Calculated properties

With WC, we obtain for Pt_Ag (site 3 of 4) in AuAg9In2 in No. 123 (Pt doping level: 5.56%) (remark: doubtful) a N(E) within ~0.4 eV of EF of 0.277 states/eV per atom.
Calculations on HfSiC2 in No. 156 with DFT (PBE) yield a hole effective mass (harmonic mean over directions) of 1.103 m₀, a VRH shear modulus G of 50.16 GPa, an E_Hill of 136.8 GPa, an elastic stiffness c11 of 290.7 GPa and an elastic stiffness c12 of 89.95 GPa.
Calculations on a (11-20)-oriented HfMoN2 surface in No. 187 (d_slab = 7.4 Å) with DFT (PBEsol) yield a work function φ of 3.98 eV.
With EAM (force field), we obtain for a (110)-oriented L10 AuCu surface (d_slab = 6.0 Å) a surface energy per unit area of 1.41 J m-2.
Calculations on ordered Ge0.25Si0.75 in No. 160 (biaxial ε∥ = +4.5% in (0001) ∥ {111}_cubic) with GFN1-xTB (tight binding) yield a theoretical largest energy gap near the Fermi level of 0.290 eV and a theoretical highest occupied to lowest unoccupied eigenvalue gap of 0.290 eV.
With TPSS, we obtain for ordered Hg0.8Zn0.2Se in No. 160 a theoretical highest occupied to lowest unoccupied eigenvalue gap of 0.000 eV.
Calculations on a (010)-oriented InGaAlAs3 surface in No. 44 (d_slab = 8.3 Å) with DFT (PBE) yield an IP of 5.00 eV.
Calculations on Pb_S[0] (5-fold site) in PbSnS2 in No. 38 (periodic cell with 24 atoms) with DFT (r2SCAN) yield an average outward displacement of the defect's nearest neighbors of 0.070 Å and a largest displacement of a host atom of 0.174 Å.